## Ti4GeSi3 (space group #11), isolated Sb solute atom
PBEsol results
enthalpy of solution of Sb substituting for Si: 1.21 eV
enthalpy of solution of Sb substituting for Si at the solubility limit: 1.34 eV
volume change per Sb atom substituting for Si: 10.2 Å3